Compound  Space group  Case  Method  Remark  Result
CoNiGeSi  P21/m  (010) surface, 8.1 Å film  DFT (LDA)  -  DOS within ~0.2 eV of EF 0.578 states/eV per atom
Ca3GeO  Imma  -  DFT (PBEsol)  -  computed energy gap between occupied and unoccupied states 0.046 eV
InTe  P6_3/mmc  lead atom occupying an indium lattice site (PbIn), doped at 1 in 16, biaxially strained by -1.2% in the (0001) plane  LAK  doubtful: the moment doesn't fit the electron count, so bands are partly filled on this k-mesh  net spin magnetic moment per cell 0.778 μB; maximum spin magnetic moment on a single atom 0.135 μB
TaNbP4  Cm  neutral antisite phosphorus on the tantalum sublattice (PTa), 36-atom host supercell, chemical potentials taken from the elemental phases  TPSS  doubtful: it includes the strain energy of another functional's geometry  formation enthalpy 4.35 eV